Within r2SCAN+rVV10, triclinic PbSnBe2PAs3 [P1] (remark: doubtful: it includes the strain energy of another functional's geometry) is found to have an energy relative to the composition-weighted average of Be2Sn2PAs3 and Be2Pb2PAs3 in their C2 forms of 1.296 meV per atom.